HISS run on monoclinic hafnium dioxide (#14), C(i) center, spin magnetic moments of 0 and 1 μB in charge states +4 and +3, respectively, metastable in charge state +4 (remark: one charge is never the lowest (negative U); the host also self-traps holes; such barriers missed their lab check, and real ones can be far lower) finished: classical thermal barrier for hole capture from the 1D configuration-coordinate model, starting charge state +3 = 0.05 eV, Eb (Marcus), hole capture, q = +3 = 0.05 eV